Computed values

With r2SCAN, we obtain for Zn₂PtSrGe in No. 44 a hyperbolic window width of 0.00 eV and an average imaginary part of the interband relative permittivity (800–2500 nm) of 25.
With r2SCAN, we obtain for PdW₄V₅ in No. 123 a hyperbolic window width of 0.00 eV and an average imaginary part of the interband relative permittivity (800–2500 nm) of 64.
With r2SCAN, we obtain for Mg4Zn in I4/m a hyperbolic window width of 0.00 eV and an average imaginary part of the interband relative permittivity (800–2500 nm) of 66.
With r2SCAN, we obtain for Y4MgCu5 in P4/mmm a hyperbolic window width of 0.00 eV and an average imaginary part of the interband relative permittivity (800–2500 nm) of 33.
Calculations on AuMgSc₂ in No. 123 with r2SCAN yield a hyperbolic window width of 0.00 eV and an average imaginary part of the interband relative permittivity (800–2500 nm) of 25.
Calculations on Sn₂Cu₄Sc₃ in No. 189 with r2SCAN yield a hyperbolic window width of 0.00 eV and an average imaginary part of the interband relative permittivity (800–2500 nm) of 22.
Calculations on NiAs-type CoSe in P63/mmc with r2SCAN yield a hyperbolic window width of 0.00 eV and an average imaginary part of the interband relative permittivity (800–2500 nm) of 17.
With r2SCAN, we obtain for Ga₆IrNi₅ in No. 12 a hyperbolic window width of 0.00 eV and an average imaginary part of the interband relative permittivity (800–2500 nm) of 29.
With r2SCAN, we obtain for Sr3PtCu in P21/m a hyperbolic window width of 0.00 eV and an average imaginary part of the interband relative permittivity (800–2500 nm) of 19.
With r2SCAN, we obtain for Mg₄La in No. 71 a hyperbolic window width of 0.00 eV and an average imaginary part of the interband relative permittivity (800–2500 nm) of 51.
With r2SCAN, we obtain for Ga₂PtCa in No. 63 a hyperbolic window width of 0.00 eV and an average imaginary part of the interband relative permittivity (800–2500 nm) of 27.
Calculations on Al₂AuSr in No. 63 with r2SCAN yield a hyperbolic window width of 0.00 eV and an average imaginary part of the interband relative permittivity (800–2500 nm) of 38.